Computed values

1. ordered VW₀.₅Mo₀.₅Si₄ in Cmm2: r²SCAN crystallographic density D_x 6.444 g/cm^3, average nearest-neighbour interatomic distance 2.555 Å, unit-cell parameter a 4.486 Å, b-axis length 7.780 Å, unit-cell parameter c 8.953 Å, average nearest-neighbor distance at the 10-coordinate V site 2.575 Å